{"compound": "one Si atom on free-standing monolayer h-BN with a four-atom hole (one N and its three neighbours) whose 6 rim atoms each carry one H", "method": "r2SCAN+rVV10", "remark": "the atom probably desorbs more easily than it passes; assumes that the spin changes freely", "zero-point correction to the barrier for crossing the sheet from where the species lands [eV]": 0.01}